First-principles data

At the PET-OMat-S (machine-learned potential) level, lanthanum iron aluminum oxide (La2FeAlO6) (space group P4/mmm) shows a cell volume per atom of 11 Å³/atom.
According to PBE+U, monoclinic double perovskite strontium gadolinium tantalate has a cell volume per atom of 15 Å³/atom.
At the PET-MAD-S 1.6 (machine-learned potential) level, SrMgHfZrO6 (space group Pmm2) (at 8 GPa) shows a cell volume per atom of 13 Å³/atom.
According to rigid-ion Morse (force field), magnesium zinc oxide (MgZnO2) (space group Cm) has a cell volume per atom of 12 Å³/atom.
According to EAM (force field), intermetallic CoCuAl2 (space group P4/mmm) (at a pressure of 2 GPa) has a cell volume per atom of 13 Å³/atom.
At the GGA-PBEsol level, intermetallic WMo (space group Cmme) ((001) plane strained biaxially by +0.8%) shows a cell volume per atom of 16 Å³/atom.
According to PET-OMAD-S (machine-learned potential), HfSi3O8 (space group C2) (uniaxial [001] strain of +0.8%) has a cell volume per atom of 18 Å³/atom.
According to MACE-MPA-0 (machine-learned potential), intermetallic TiMoCo4 (space group F-43m) has a cell volume per atom of 12 Å³/atom.
At the rev-vdW-DF2 level, HfSSe (space group P3m1) (-1.5% uniaxial strain along [1-100]) shows a cell volume per atom of 23 Å³/atom.
According to GGA-PBE, Hg2ZnTe3 (space group Imm2) has a cell volume per atom of 34 Å³/atom.
According to r²SCAN, palladium selenide (Pd4Se) (space group P-421c) has a cell volume per atom of 16 Å³/atom.
According to DFT-LDA, lead hafnium titanium oxide (Pb2HfTiO6) (space group P4mm) ((001) plane strained biaxially by +1.5%) has a cell volume per atom of 13 Å³/atom.